First-principles data

Formula  Symmetry  System  Functional  Remark  Transition level above the valence band top at a hydrostatic volume change of -1.5% (+1/0) [eV]  Transition level above the valence band top at a hydrostatic volume change of +1.5% (+1/0) [eV]  Transition level above the valence band top at -2% biaxial strain in the (001) plane (+1/0) [eV]  Transition level above the valence band top at +2% biaxial strain in the (001) plane (+1/0) [eV]  Transition level above the valence band top at -1% strain under uniaxial stress along [100] in the most favourable orientation (+1/0) [eV]  Transition level above the valence band top at +1% strain under uniaxial stress along [100] in the most favourable orientation (+1/0) [eV]
alpha-quartz silicon(IV) oxide  P3_221  nearest-neighbor S(O)–Al(Si) pair, ground-state structure at each charge state q  HSE06  the supercell may bias an open shell's anisotropy; not checked against measurements  1.759  1.600  1.957  1.354  1.778  1.670